Calculated properties

Cs2MgSiTe4 (space group I-42m)
functional: HSE06
calculated direct gap Eg^dir: 2.44 eV
calculated band gap with SOC: 1.95 eV

lithium strontium orthosilicate (Li2SrSiO4) (space group Ama2)
functional: r2SCAN
E_f: -2.9 eV per atom